DFT results

Tl2CdSiS4 (I-42m, #121) was studied in MACE-MPA-0 (machine-learned potential), where its energy of formation equals -0.58 eV per atom.

La2RhPt3Si4 (P-4m2, #115) was studied in PET-OMAD-S (machine-learned potential), where its energy of formation equals -1.15 eV per atom.

Within DFT-PBEsol, IrCuCdGa (I-4m2, #119) is found to have an energy of formation of -0.02 eV per atom.

CoC4N2H4Cl2 (Cmmm) was studied in DFT-HSE06 (remark: doubtful: it includes the strain energy of another functional's geometry), where its energy of formation equals -0.27 eV per atom.

Rb2Sn2AsBi (P3m1, #156) was studied in DFT-HSE06, where its energy of formation equals -0.33 eV per atom.

LaFI2 (P63/mmc) was studied in PBEsol+D3(BJ), where its energy of formation equals -3.01 eV per atom.

Within DFT-PBEsol, NiPd8In5 (Amm2, #38) is found to have an energy of formation of -0.43 eV per atom.

Within DFT-r2SCAN, Mn2Pd3Ag4Au2 (C2/m, #12) (magnetic ordering: ferromagnetic) is found to have an energy of formation of -0.21 eV per atom.

Within DFT (LDA), MgAgZn2Se4 (Ama2) (remark: doubtful: it includes the strain energy of another functional's geometry) is found to have an energy of formation of -0.55 eV per atom.

Na2Se5 (C2/m, #12) was studied in DFT-r2SCAN, where its energy of formation equals -0.56 eV per atom.

Within SCAN, K2SBr3Cl3 (Fmm2, #42) is found to have an energy of formation of -1.10 eV per atom.

BaPbTi2O6 (Amm2, #38) was studied in revTPSS, where its energy of formation equals -2.76 eV per atom.

Within DFT-HSE06, SrMg2As2O8 (P-3, #147) is found to have an energy of formation of -2.23 eV per atom.

Fe3Co3Pd2 (Fmmm, #69) was studied in DFT-r2SCAN (remark: doubtful: it relaxed to a cell whose proportions differ from the given one's by over 8%), where its energy of formation equals -0.04 eV per atom.

Within DFT-PBEsol, ordered Ta0.25Nb0.75As0.5Sb0.5 (Cm, #8) is found to have an energy of formation of -0.43 eV per atom.

Within DFT-r2SCAN, LiBaCoH6 (F-43m) is found to have an energy of formation of -0.42 eV per atom.

Pt2In (P63/mmc) was studied in DFT-HSE06, where its energy of formation equals -0.53 eV per atom.

CaCdGa3 (I-4m2, #119) was studied in DFT-PBEsol, where its energy of formation equals -0.36 eV per atom.

Within DFT-r2SCAN, Lu5IrIn4 (P4/mmm, #123) is found to have an energy of formation of -0.63 eV per atom.

Ti2TaIr (P42/mmc, #131) was studied in DFT-r2SCAN, where its energy of formation equals -0.61 eV per atom.

Within DFT-HSE06, Hf2FeGe (Cmcm, #63) (remark: doubtful: it includes the strain energy of another functional's geometry) is found to have an energy of formation of -0.38 eV per atom.

When Al2O3 (α, R-3c) is measured, the formation enthalpy is -1675.7 kJ/mol. Within DFT-r2SCAN, CaIrO3-type Al2O3 is found to have an energy of formation of -3.08 eV per atom.

In experiments on Ga2Te3 (F-43m), the formation enthalpy is -199 kJ/mol (298 K, calorimetry). Within vdW-DF2, Ga2Te3 (I41md, #109) is found to have an energy of formation of -0.29 eV per atom.

Fe3RhSi4 (R3, #146) was studied in DFT-PBEsol, where its energy of formation equals -0.66 eV per atom.